DFT results

- Ac3Al2Sn2 (Immm): r2SCAN+rVV10 incompressibility 57 GPa